Calculated properties

The B_{Al}–Mg_{Al} center in w-aluminum nitride (charge 0, spin 1/2, about Cs symmetry, nucleus: N with 1 B at 1.47 Å, 2 Al at 1.90 to 1.91 Å and 1 Mg at 2.12 Å, 3.26 Å from the atom with the most spin) was studied in DD-PBE0 on HSE06 geometries, where its isotropic hyperfine parameter A_iso of ¹⁴N equals 1.97 MHz, its dipolar hyperfine coupling T of ¹⁴N (A∥ = A_iso + 2T) equals 1.39 MHz and its atomic spin population (Voronoi partitioning) equals 0.024 electrons.